Crystal	Symmetry	System	Functional	Remark	¹⁷⁷Hf Fermi contact hyperfine interaction [MHz]	¹⁷⁷Hf anisotropic hyperfine parameter b (A∥ = a + 2b) [MHz]
monoclinic HfO2	P21/c	Sr on Hf's site next to interstitial Li, charge 0, spin 1/2, about C1 symmetry, nucleus: Hf with 7 O at 2.02 to 2.70 Å and 1 Li at 2.57 Å, 2.7 Å from the atom with the most spin	r2SCAN on HSE06 geometries	this charge is never the stable one; the isotropic part lacks core polarization	-14.0	-0.30
HfZrO4	Pc	yttrium-yttrium pair (Y_Zr–Y_Zr), polar orthorhombic phase, Hf and Zr in alternate (001) planes, charge -1, spin 1/2, about C1 symmetry, nucleus: Hf with 7 O at 2.09 to 2.25 Å, 2.1 Å from the atom with the most spin	HSE06 hybrid DFT	this charge is never the stable one; the isotropic part lacks core polarization	-19.9	-0.68
bixbyite Y2O3	-	substitutional hafnium on the yttrium site (Hf_Y), charge 0, spin 1/2, on the Y site with 6 O at a mean 2.28 Å, about C1 symmetry, nucleus: Hf with 6 O at 2.06 to 2.14 Å, part of the defect, 3.5 Å from the atom with the most spin	HSE06 hybrid DFT	hardly checked against measurements for such a metal; the isotropic part lacks core polarization	16.6	0.22